[HSE06] ordered Mg0.5Zn0.5O (space group Pmc21), K substitutional on Zn, alloy with ordered site occupancies (remark: not checked against measurements): zero-phonon line (ZPL) for electron capture at q = 0 = 2.93 eV, reorganization energy for electron capture by the q = 0 defect = 1.03 eV, average phonon energy ⟨ħω⟩ for electron trapping at a defect of charge 0 = 54 meV, lower-bound estimate of the Huang–Rhys parameter S for electron trapping in charge state 0 = 19.1, classical electron capture barrier for charge state 0 = 0.88 eV, Eem (radiative e⁻ capture, initial charge 0) = 1.90 eV
[r2SCAN+rVV10 with HSE06 band edges] Mg₃CdTe₄ (magnesium cadmium telluride) (space group #215), Rh dopant on a Mg site (Rh_Mg), ordered phase of the alloy: E_ZPL (hole capture, initial charge -1) = 1.90 eV, dFC (hole capture, initial charge state -1) = 0.31 eV, average phonon energy for hole capture in charge state -1 = 17 meV, lower-bound estimate of the Huang–Rhys parameter S for hole trapping in charge state -1 = 18.4, classical NMP hole-capture barrier (initial charge state -1) = 2.06 eV, luminescence band width at 300 K for capture of a hole by the defect with charge -1 = 0.30 eV